Calculated properties

| crystal | space group | system | functional | workfunction [eV] |
|---|---|---|---|---|
| cubic Zn<sub>2</sub>Ta<sub>3</sub>N | P4<sub>1</sub>32, no. 213 | (110) facet | DFT-r2SCAN | 4.10 |
| LaCu2Ga5 | Immm | (101) surface | DFT-r2SCAN | 3.66 |
| hexagonal IrV<sub>2</sub>C | P6<sub>3</sub>/mmc, no. 194 | (10-10) facet | DFT-r2SCAN | 4.79 |
| La3Mg7In4 | Immm | (011) surface | r2SCAN+rVV10 | 3.49 |
| trigonal ZnFe<sub>2</sub> | P-3m1, no. 164 | (20-21) facet | DFT-r2SCAN | 3.88 |
| orthorhombic In<sub>5</sub>Mg<sub>7</sub> | Cmmm, no. 65 | (041) facet | DFT-r2SCAN | 3.72 |
| hexagonal Ru<sub>3</sub>YB<sub>2</sub> | P6/mmm, no. 191 | (11-20) facet | DFT-PBEsol | 4.14 |
| Magnéli phase V<sub>4</sub>O<sub>7</sub> | - | (110) facet | DFT-r2SCAN | 4.31 |
| YMoB4 | Pbam | (211) surface | r2SCAN+rVV10 | 4.08 |
| antiperovskite Nd3PbN | Pm-3m | (211) surface | DFT-r2SCAN | 2.58 |
| Zr2GaN | P63/mmc | (21-30) surface | DFT-r2SCAN | 3.08 |
| Fe7Ni5 | Cmmm | (010) surface | DFT-r2SCAN | 4.42 |
| Ca2YbO3 | P-3m1 | (10-11) surface | DFT-r2SCAN | 2.48 |
| cubic Ni<sub>2</sub>MnAs | Fm-3m, no. 225 | (111) facet | DFT-r2SCAN | 4.32 |
| tetragonal Al<sub>7</sub>Cu<sub>2</sub>Ir | P4/mnc, no. 128 | (101) facet | DFT-r2SCAN | 4.03 |
| orthorhombic Al<sub>9</sub>Rh<sub>3</sub>Nd<sub>2</sub> | Cmcm, no. 63 | (310) facet | DFT-r2SCAN | 3.48 |